Simulation summary

| crystal | space group | method | result |
|---|---|---|---|
| GaN host cell + 1 F + 1 Mg + 2 H − 1 Ga − 1 N (total charge +1, geometry 239588) | - | r²SCAN | energy difference ΔE with respect to the starting configuration -0.10 eV |
| SrNb$_2$O$_3$(PO$_4$)$_2$ | R32 | r²SCAN | calculated bandgap energy 3.0 eV |